Compound	Symmetry	Case	Theory	Longitudinal modulus used as AMSET input [GPa]
Cs2Sb4S7	C2/c	-	strained cells' stresses (r2SCAN+rVV10)	33
AuAsSe	Pca2$_{1}$, orthorhombic	-	strained cells' stresses (r2SCAN+D4)	66
Cu$_{2}$SiS$_{3}$	Cmc2$_{1}$, orthorhombic	temperature: 600, carriers: electrons, doping: 19	r2SCAN	141
Bi$_{2}$Si$_{3}$O$_{9}$	P6$_{3}$/m, hexagonal	-	strained cells' stresses (r2SCAN)	120